| Formula | Space group | System | Theory | Remark | Result |
|---|---|---|---|---|---|
| gas-phase reaction AlMeCl2(PH3) → AlMeCl2 + PH3 | - | - | a collision-limit estimate on PBE0-D3(BJ) | not checked against measurements | upper bound on log10(k∞/s⁻¹) at 200 °C 10.0; upper bound on log10(k∞/s⁻¹) at 300 °C 11.3; upper bound on log10(k∞/s⁻¹) at 400 °C 12.2 |
| Al₂Au | Fm-3m, No. 225 | freestanding 0.21 nm thick membrane with (110) surface orientation, made, 1 monolayer, 300 K, transport along [001] | PBEsol + non-self-consistent spin-orbit coupling on rescaled r2SCAN geometries | not checked against measurements | ballistic Landauer conductance per unit width at μ − EF = -0.2 eV 3.28 G₀/nm; ballistic Landauer conductance per unit width at μ − EF = -0.1 eV 3.49 G₀/nm; ballistic Landauer conductance per unit width at μ − EF = +0.1 eV 3.27 G₀/nm; ballistic Landauer conductance per unit width at μ − EF = +0.2 eV 2.89 G₀/nm |
| amorphous Si₂N₂O surface bearing 1.7 NH₂, 3.4 OH and 3.4 NH nm⁻² | - | O atom (bonded to C, and to Si of the surface; accepting an H bond from O) of intact adsorbed MeCHO, coverage 0.85 × 10¹⁴ cm⁻² | r2SCAN+rVV10 | one small patch, and a learned potential made the glass; the surface is metastable, as it has a lower form; at best metastable, as a reacted form is lower | bond length d(O-C) 1.42 angstrom; d(O–Si_surf) 1.70 angstrom; H···A hydrogen-bond length (accepted from O) 1.96 angstrom; height h above the top non-H atom of the adsorbate-free slab -0.4 angstrom |
| ZnInGaO4 | R3m | Pt on In's site, ordered model, charge +1, no free-carrier scattering, 1e20 defects/cm³ | HSE06 (partly with r2SCAN force constants) + T-matrix and Boltzmann transport | the same calculation in r2SCAN missed its lab check on dopants that give free carriers; the defect's scattering is probably a little low; the real, disordered material conducts heat much less well | κL ∥ c at room temperature 16.5 W/(m K) |
| solid Cr(C7H5F3)(CO)3 (C7H5F3 has SMILES FC(F)(F)c1ccccc1) | - | molecular crystal in the P21/c structure, primitive cell of 4 formula units | PBE0-D4//rev-vdW-DF2 | the same calculation in rev-vdW-DF2 missed its lab check on differences between like compounds; melting and decomposition are ignored; this method overstates metal-organics' vapor pressures, on average over tenfold; a free molecule wasn't fully relaxed; a very soft mode may overstate the entropy and pressure | vapour pressure at 25 °C expressed as log₁₀(p/Pa) 1.1; vapour pressure at 75 °C expressed as log₁₀(p/Pa) 3.3; vapour pressure at 125 °C expressed as log₁₀(p/Pa) 5.0; T_subl at p_sat = 1 Torr 320 K |
| interstitial O near the interface of amorphous HfO2 on amorphous In3GaZn2O8 | - | 5.1 Å into the amorphous HfO2 from interface 1, bonded to 2 Hf + 1 O at charge 0, bonded to 3 Hf at charge -2 | HISS | one site in one model; includes a wider rearrangement of the stack; the same calculation in HSE06 missed its lab check | effective correlation energy U for defect charge q = -1 -0.49 eV |
| cation-codoped polar orthorhombic HfO₂ containing Sc (3.12% of cation sites) and P (3.12% of cation sites) | - | fully relaxed, single Hf₃₀ScPO₆₄ SQS | r2SCAN meta-GGA | not checked against measurements | Hill bulk modulus, BH 201 GPa; modulus of rigidity (Hill average) 104 GPa |
| AlZr | Cmcm, No. 63 | complex of the O interstitial and a Zr vacancy defect (Oᵢ–Vac_Zr) | PBEsol + defect scattering theory | not checked against measurements; only metastable, as the same atoms are lower as a pair | Δρ0,avg/c in the dilute limit 51.4 μΩ cm per at.% |
| SiI₃(ads) → SiI₂(ads) + I(ads) on Si-terminated Mo₅Si₃(110) | - | - | rev-vdW-DF2 | this method missed its lab check; the barrier may be too low, as DFT didn't follow the whole path; the saddle is mainly another motion than the bond's breaking | forward activation barrier from the adsorbed reactant 0.04 eV |
| cubic diamond (C) | - | substitutional Pd (PdC), charge 0, spin 1, about C3v symmetry, nucleus: C with 3 C at 1.48 to 1.51 Å and 1 Pd at 1.86 Å, 1.86 Å from the atom with the most spin, mean of 3 alike | r2SCAN on HSE06 geometries | in a test radical the isotropic part was over 25% off the all-electron value | ¹³C Fermi contact term a 31.0 MHz; b(¹³C) (where A∥ = a + 2b) 20.7 MHz |
| the aqueous conversion of [Sn(C6H4O2)2]²⁻ (distorted seesaw, singlet, ligand bound by 4 phenolic O) to [Sn(C6H4O2)2(H2O)]²⁻ (seesaw, singlet, ligand bound by 3 phenolic O) | - | balanced by liquid water; ligand, in any protonation state: catecholate | PBE0-D3(BJ)/SMD//B3LYP-D4 with no outer waters | not checked against measurements | change in standard Gibbs free energy at 25 °C 28.4 kJ/mol |
| monoclinic HfO2 | P21/c | Mg on Hf's site next to N on O's site, charge 0, spin 1/2, on the O site with 3 Hf at a mean 2.08 Å, about C1 symmetry, nucleus: Hf with 7 O at 2.05 to 2.25 Å, 3.02 Å from the atom with the most spin | r2SCAN on HSE06 geometries | the isotropic part lacks core polarization | isotropic component of the ¹⁷⁷Hf hyperfine tensor 22.5 MHz; ¹⁷⁷Hf dipolar HFC A_dip (A∥ = A_iso + 2A_dip) 2.14 MHz |
| a-In-Zn-O (cation ratio In:Zn = 2:1) | - | O atom (bonded to 4 In; 2.39 Å from the defect) at an O vacancy holding two H (charge +2; as one H on metal and a hydroxyl; the missing O was bonded to 4 In; nearest metals In at 1.9 Å, In at 2.0 Å, In at 2.4 Å, In at 2.6 Å and In at 3.3 Å) | r2SCAN meta-GGA | not checked against measurements; a learned potential made the glass; includes a lasting rearrangement of the glass; without the cell's charged background, about 0.2 eV higher per unit of positive charge; with the core hole its sign may differ | O 1s binding energy shift without final-state effects, relative to the O average in the defect-free film 0.47 eV; O 1s BE shift (initial state only, same atom, defective minus pristine) 0.49 eV |
| amorphous Ga-Zn oxide (Ga:Zn = 2:1) | - | Ga atom (bonded to 4 O; 3.36 Å from the defect) at an O vacancy holding one H (charge +1; as H on metal; the missing O was bonded to 3 Ga; nearest metals Ga at 1.8 Å, Ga at 1.9 Å, Ga at 2.8 Å, Ga at 3.5 Å and Ga at 3.7 Å) | HSE06 on r2SCAN geometries | such values missed their lab check; a learned potential made the glass; includes a lasting rearrangement of the glass | NQCC C_Q for Ga-71 15.0 MHz |
| AlN | - | complex of a Si atom occupying an Al lattice site and a N vacancy defect (SiAl–VN), charge -3, spin 1/2, about Cs symmetry, nucleus: N with 4 Al at 1.88 to 1.93 Å, 3.8 Å from the atom with the most spin, mean of 2 alike | r2SCAN on HSE06 geometries | in a test radical the isotropic part was over 25% off the all-electron value | ¹⁴N Fermi contact hyperfine constant 12.0 MHz; ¹⁴N anisotropic hyperfine constant b (A∥ = a + 2b) 1.66 MHz |
| Mo(110), with half a layer of O in threefold hollows (2×1) | - | recoil ejection of Mo from the surface, kick along the outward normal to the Mo atom, which has 10 Mo-Mo and 2 Mo-O bonds to the surface and lies 1.12 Å below the highest atom, 1.12 nm² cell at 0 K | r2SCAN molecular dynamics | not checked against measurements | estimated residual outward kinetic energy of Mo after escape, for a recoil energy of 11.75 eV 0.62 eV; estimated residual outward kinetic energy of Mo after escape, for a recoil energy of 12.17 eV 1.37 eV; estimated residual outward kinetic energy of Mo after escape, for a recoil energy of 13.04 eV 2.45 eV |